Q: What does r2SCAN give for orthorhombic BaYCuS$_{3}$ (space group Cmcm, No. 63)?
A: The volume per atom is 23.2 Å³ per atom.

Q: What does r2SCAN give for the (100) tetragonal Hg$_{2}$SnGeAs$_{4}$ surface (space group I-4, No. 82)?
A: The adsorption energy of the undissociated CO$_{2}$ molecule with the r²SCAN meta-GGA is -0.08 eV.

Q: What does r2SCAN+rVV10 give for the (0001) surface of InHf4S8 (space group R-3m)?
A: The electron work function is 4.08 eV.

Q: What does r2SCAN+rVV10 give for the (110) tetragonal Y$_{2}$BiO surface (space group P4/nmm, No. 129)?
A: The electron work function is 2.78 eV.

Task: estimate the r2SCANh result for Cu8Ga7SbO16 (space group Cm) (no spin).
Answer: crystal density 6.30 g/cm^3

Q: What does r2SCAN+rVV10, harmonic give for orthorhombic Ag$_{2}$GeSe$_{2}$S (space group Cmc2$_{1}$, No. 36) (element: Ag)?
A: The softest optical mode frequency at the Γ point (r2SCAN, negative for an unstable mode) is 21 cm-1, the ω$_{max}$(Γ) (r2SCAN, no LO-TO splitting) is 340 cm-1, the lowest wavenumber of the cell-doubling phonons calculated with r2SCAN (negative if imaginary) is -12 cm-1, the largest imaginary phonon frequency (r2SCAN, given as negative, 0 if none) is -12 cm-1 and the highest r2SCAN phonon frequency is 358 cm-1.

Task: estimate the r2SCAN result for hexagonal Y$_{2}$Zn$_{2}$Te (space group P-6m2, No. 187).
Answer: volume per atom 24.4 Å³ per atom

Q: What does r2SCAN give for triclinic YPd$_{7}$Au$_{4}$ (space group P-1, No. 2)?
A: The ΔE$_{f}$ is -0.36 eV/atom.

Task: estimate the r2SCAN result for Hg6Tl2Te (space group C2/c).
Answer: ΔE$_{f}$ -0.09 eV/atom

Q: What does PBEsol give for C49 zirconium disilicide?
A: The mean E$_{vac}$ for a set of vacancies is 1.36 eV.

Task: estimate the r2SCAN result for triclinic Ba$_{8}$Rh$_{7}$SbF$_{40}$ (space group P-1, No. 2).
Answer: volume per atom 14.5 Å³ per atom

Q: What does r2SCAN give for tetragonal La$_{3}$Ta$_{2}$P$_{2}$N$_{4}$ (space group I4/mmm, No. 139)?
A: The modulus of elasticity in shear is 78 GPa and the E is 196 GPa.

Q: What does r2SCAN give for monoclinic Cu$_{10}$Hg$_{3}$Zn$_{2}$Sn$_{5}$S$_{20}$ (space group C2, No. 5)?
A: The ΔE$_{f}$ is -0.46 eV/atom.

Q: What does the study of a defect (r2SCAN, against HSE06's band edges) give for Sc incorporated on the Ti sublattice (Sc$_{\mathrm{Ti}}$) in orthorhombic perovskite calcium titanium oxide?
A: The defect formation energy at mid-gap under the most favorable growth conditions is 0.34 eV and the defect formation energy at mid-gap on the lowest-energy site under the most favorable growth conditions is 0.34 eV.

Q: What does r2SCAN give for monoclinic La$_{5}$Al$_{2}$ (space group C2/c, No. 15)?
A: The crystal density is 5.64 g/cm^3, the energy above the convex hull of competing phases is 50 meV per atom, the cohesive energy (E$_{coh}$) is 4.07 eV/atom and the density of states at the Fermi level is 1.01 per eV per atom.

Task: estimate the r2SCAN result for trigonal Li$_{3}$Ni$_{4}$Sn$_{2}$ (space group P-3m1, No. 164).
Answer: volume per atom 13.2 Å³ per atom